Calculated properties

WC run on hexagonal Cr4GaAlC2 (space group P-6m2) finished: average DOS within approximately ±0.2 eV of the Fermi level = 0.847 states/eV per atom